DFT results

| Crystal | Symmetry | System | Method | Result |
|---|---|---|---|---|
| Pt$_{3}$NiS$_{8}$ | No. 166 | (10$\bar{1}$0) biaxial strain, ε$_{∥}$ = +2.4%, ε$_{⊥}$ = 0 | HSE06+D3 | average nearest-neighbor distance 2.313 angstrom; minimum first-shell distance around S 2.269 angstrom; maximum first-shell S–neighbour separation r$_{max}$ 2.380 angstrom |
| hexagonal GST225 | - | under +1.5% shear between [1$\bar{1}$00] and [0001] | r²SCAN+rVV10 | average nearest-neighbor distance 2.930 angstrom; minimum first-shell distance around Sb 2.995 angstrom; maximum first-shell Sb–neighbour separation r$_{max}$ 3.168 angstrom |
| Lu2Sc6SbAs7 | Imm2 | +2% uniaxial strain along [010], other dimensions held | DFT-r2SCAN | average nearest-neighbor distance 2.767 angstrom; minimum first-shell distance around Sb 2.826 angstrom; maximum first-shell Sb–neighbour separation r$_{max}$ 2.910 angstrom |
| Cu$_{3}$Mg | No. 221 | lattice fixed to that of Cu$_{3}$Ag | DFT-PBEsol | average nearest-neighbor distance 2.627 angstrom; average of the 12 shortest interatomic distances from the Mg site 2.627 angstrom |
| SnO$_{2}$ (tin(IV) oxide) | No. 227 | under +3% shear between [110] and [001] | DFT-r2SCAN | average nearest-neighbor distance 2.095 angstrom; minimum first-shell distance around Sn 2.088 angstrom; maximum first-shell Sn–neighbour separation r$_{max}$ 2.113 angstrom |
| Hf$_{2}$Sn$_{3}$S$_{2}$Se$_{8}$ | No. 156 | (0001) biaxial strain, ε$_{∥}$ = +4.5%, ε$_{⊥}$ = 0 | HSE06+D3 | average nearest-neighbor distance 2.694 angstrom; minimum first-shell distance around Sn 2.643 angstrom; maximum first-shell Sn–neighbour separation r$_{max}$ 2.731 angstrom |
| MnFe$_{2}$Co$_{2}$ | No. 42 | under +1.12% shear between [010] and [001] | DFT-PBEsol | average nearest-neighbor distance 2.414 angstrom; minimum first-shell distance around Mn 2.416 angstrom; maximum first-shell Mn–neighbour separation r$_{max}$ 2.421 angstrom |
| CoNi5Cu4 | P4/mmm | -2.4% uniaxial strain along [100], other dimensions held | DFT-PBEsol | average nearest-neighbor distance 2.410 angstrom; minimum first-shell distance around Ni 2.410 angstrom; maximum first-shell Ni–neighbour separation r$_{max}$ 2.492 angstrom |
| Ga$_{8}$P$_{3}$Sb$_{5}$ | No. 156 | lattice fixed to that of Ga$_{8}$As$_{3}$Sb$_{5}$ | DFT-r2SCAN | average nearest-neighbor distance 2.528 angstrom; average of the 4 shortest interatomic distances from the P site 2.499 angstrom |
| C$_{18}$H$_{14}$O$_{2}$Se$_{2}$ | No. 2 | (010) biaxial strain, ε$_{∥}$ = +1.5%, ε$_{⊥}$ = 0 | r²SCAN+D3(BJ) | average nearest-neighbor distance 1.174 angstrom; minimum first-shell distance around C 1.083 angstrom; maximum first-shell C–neighbour separation r$_{max}$ 1.418 angstrom |
| MoRu3 | Pmm2 | +2% uniaxial strain along [010], other dimensions held | DFT-r2SCAN | average nearest-neighbor distance 2.697 angstrom; minimum first-shell distance around Ru 2.691 angstrom; maximum first-shell Ru–neighbour separation r$_{max}$ 2.769 angstrom |
| theta-aluminum(III) oxide | - | under +2.25% shear between [100] and [010] | DFT-HSE06 | average nearest-neighbor distance 1.784 angstrom; minimum first-shell distance around Al 1.752 angstrom; maximum first-shell Al–neighbour separation r$_{max}$ 2.008 angstrom |